First-principles data

According to ωB97X-D3(BJ), the gas-phase formation of SiHCl2N(CH3)2 and HCl from SiHCl3 and HN(CH3)2 by protonolysis has a Si-N distance (new bond in the first product) of 1.69 Å, a Si-N Mayer bond order (new bond in the first product) of 1.24, a Hirshfeld charge on the Si in the first product of 0.37 e, a H-Cl distance (new bond in the second product) of 1.28 Å and a H-Cl Mayer bond order (new bond in the second product) of 0.99.